DFT results

crystal	symmetry	theory	remark	mixing enthalpy with respect to Pm-3m CoSi and Pm-3m CoAl [meV/atom]
Co4AlSi3	Im-3m	LDA (VWN)	doubtful: it includes the strain energy of another functional's geometry	-39.35